Calculated properties

According to r²SCAN+rVV10, the reaction Ru(EtCp)2 → C14H17Ru* + H* (by C-H scission, on the surface's metal atoms; Ru(EtCp)2 = bis(ethylcyclopentadienyl)ruthenium) at a full inhibitor layer of diethyl disulfide (bound by Et2S2 → 2 C2H5S*; 2.8 per nm²), less one molecule per cell, on bare TiN(100) surface (1.78 nm² cell) has a Bader atomic charge of the C atom taking part in the reaction, at the transition state of -0.32 e and a Bader atomic charge of the H atom taking part in the reaction, at the transition state of -0.22 e.
According to r²SCAN+rVV10, the reaction Hf(NEtMe)4 → Hf(NEtMe)3* + NEtMe* (Hf(NEtMe)4 = tetrakis(ethylmethylamido)hafnium) on bare TiC(100) surface (1.21 nm² cell) (remark: crowded by its periodic images) has a d_TS(Hf–N) of the bond cleaved in the reaction of 3.86 Å, a minimum possible magnitude of the transition state's imaginary frequency of 89 cm^-1 and a ΔZPE‡ relative to the separated reactants of 0.09 eV.
At the transition-state theory on r²SCAN+rVV10 level, the reaction MoCl5 → MoCl4* + Cl* on clean CoSi₂(111) surface with Si-Co-Si trilayer termination (1.10 nm² cell, gas at 10 Pa) (remark: this method missed its lab check on sticking probabilities; a lower, reacted state exists) shows an E_a(from adsorbed state, 250 °C) in the Arrhenius rate law of 0.12 eV, a log10 of the forward prefactor in s⁻¹ at 250 °C, with the adsorbed state as the initial state of 12.5, a log10 k_fwd (k_fwd in s⁻¹, adsorbed reactant) at 250 °C of 11.3, a common logarithm of the rate coefficient for the reverse process (per second) at 250 °C of 9.7 and a log10 of the forward rate per site in s⁻¹ at 250 °C, ignoring the reverse reaction of 4.1.
According to r²SCAN+rVV10, the reaction Ru(dmpd)2 → Ru(dmpd)* + dmpd* (Ru(dmpd)2 = bis(2,4-dimethylpentadienyl)ruthenium) on clean (111) surface of copper (1.48 nm² cell) (remark: not checked against measurements) has a reaction energy with the products still adsorbed, referenced to the separated reactants of -1.30 eV.